Within r2SCAN+rVV10, a neutral vacant N site (site 8 of 8) in ordered In0.25Ga0.125Al0.625N [Cm] (32-atom cell, from the pure elements) is found to have a formation energy of 5.0 eV.

Within r2SCAN, Rb substituting for Cs in Cs2SbOF5 [I4mm] (1 in 8) is found to have a substitution energy of 0.2 eV.

A (100) film of ScHf2Zn9 (about 8 Å thick (on the ordered crystal's own axes), with Ga for the outermost Zn) was studied in PBEsol, where its density of states within about 0.2 eV of the Fermi level equals 0.806 states/eV per atom.

A neutral H vacancy in a sheet of H3OBr (35-atom cell) was studied in MS-B86bl, where its net spin moment of the cell equals 1 μB and its largest spin moment on one atom equals 0.461 μB.

Within PET-OMat-S (machine-learned potential), CoFe3Mn [Cmmm] is found to have a lowest optical phonon at the zone centre (negative if imaginary) of 83.85 cm⁻¹.

A (11-20)-oriented film of Y3C (about 7 Å thick) was studied in HSE06, where its density of states within about 0.2 eV of the Fermi level equals 0.579 states/eV per atom.

Within r2SCAN+rVV10, the (110) surface of AuNiSr3 [C2/m] (12.0 Å film) is found to have a computed band gap of 0.0 eV.

Within r2SCAN+D3(BJ), AgBrCl [P21/m] is found to have a mean spacing of the layers of 5.787 Å.